The (100) surface of BaGaAl (P4/nmm) (4.4 Å film) was studied in N12-SX, where its valence band maximum below the vacuum level equals 2.6 eV.